According to r2SCAN + spin-orbit coupling, La2 O5 Pd2 (space group P4₂/m) (remark: The undoped crystal's own electrons and holes change the coefficient by 10 μV/K or more up to 10¹⁸ per cm³ at 900 K, and the second set's often at heavier doping and lower temperature too. Those values hang on the gap, and on giving electrons and holes the same relaxation time. r2SCAN usually makes a gap too narrow. HSE06 gives these bands a gap of 2.84 eV; The holes are so heavy that they may hop rather than move in bands, which the calculation assumes) has an undoped conductivity σ divided by scattering time τ at 900 K of 0.0012 ×10¹⁸ per Ω m s.

According to HSE06 + spin-orbit coupling, As1 Ge1 P1 (space group P2₁) has an undoped conductivity σ divided by scattering time τ at 900 K of 0.0018 ×10¹⁸ per Ω m s.